Simulation summary

ordered Mg0.125Cd0.25Zn0.625Se (space group P3m1, No. 156) by HSE06 => calculated band gap 2.00 eV
InYAgNaI6 (space group R3, No. 146) by r2SCAN+rVV10+SOC => volume 38.5 Å³/atom
ordered Si0.25Ge0.75 (space group R3m, No. 160), -3% biaxial strain in the (0001) plane by rev-vdW-DF2 => volume 21.9 Å³/atom
YKS2 (space group P-3m1, No. 164) by r2SCAN => static permittivity 11.1
NbHfAgO5 (space group C2/c, No. 15) by PBEsol => energy of formation -2.41 eV/atom
CoCu2In2 (space group P3m1), at 16 GPa by BLYP => net moment 0.00 μB/atom
Cu3Au-type Ni3Mn, +1% uniaxial strain along [001] by TM => density of states within about 0.2 eV of the Fermi level 0.752 states/eV per atom, mean Fermi velocity 3.274 10⁵ m/s, spin polarisation near the Fermi level 9.33 %, largest spin moment on one atom 3.308 μB, energy relative to the unstrained cell 0.584 meV/atom, uniaxial stress, positive in tension 1.966 GPa; vs experiment: unstrained Ni3Mn (Pm-3m): ordered moment 3.2 μB (for Mn, ordered alloy)
BaHfBi2 (space group R-3m), +2% biaxial strain in the (0001) plane, other dimensions held by PET-OMat-S (machine-learned potential) => lowest optical phonon at the zone centre (negative if imaginary) 64.58 cm⁻¹